DFT results

Formula & Symmetry & System & Theory & Remark & Result \\
\hline
CuSnAsS4 & Imma & electrons & HSE06 with spin–orbit coupling & - & thermoelectric power at 300 K and a carrier density of 1e+18 cm⁻³ -320 μV K⁻¹; thermoelectric power at 300 K and a carrier density of 1e+19 cm⁻³ -169 μV K⁻¹; thermoelectric power at 300 K and a carrier density of 1e+20 cm⁻³ -88 μV K⁻¹ \\
Ti(SeO3)2 & P21/c & electrons & HSE06 with spin–orbit coupling & - & thermoelectric power at 300 K and a carrier density of 1e+18 cm⁻³ -645 μV K⁻¹; thermoelectric power at 300 K and a carrier density of 1e+19 cm⁻³ -448 μV K⁻¹; thermoelectric power at 300 K and a carrier density of 1e+20 cm⁻³ -261 μV K⁻¹; thermoelectric power at 300 K and a carrier density of 1e+21 cm⁻³ -116 μV K⁻¹ \\
orthorhombic PbRbPS4 & P212121 & electrons & r2SCAN with spin–orbit coupling & - & thermoelectric power at 300 K and a carrier density of 1e+18 cm⁻³ -561 μV K⁻¹; thermoelectric power at 300 K and a carrier density of 1e+19 cm⁻³ -363 μV K⁻¹; thermoelectric power at 300 K and a carrier density of 1e+20 cm⁻³ -168 μV K⁻¹; thermoelectric power at 300 K and a carrier density of 1e+21 cm⁻³ -49 μV K⁻¹ \\
rhombohedral K2SnN6H12 & R-3 & holes & r2SCAN with spin–orbit coupling & The holes are so heavy that they may hop rather than move in bands, which the calculation assumes & thermoelectric power at 300 K and a carrier density of 1e+18 cm⁻³ 780 μV K⁻¹; thermoelectric power at 300 K and a carrier density of 1e+19 cm⁻³ 582 μV K⁻¹; thermoelectric power at 300 K and a carrier density of 1e+20 cm⁻³ 383 μV K⁻¹; thermoelectric power at 300 K and a carrier density of 1e+21 cm⁻³ 185 μV K⁻¹ \\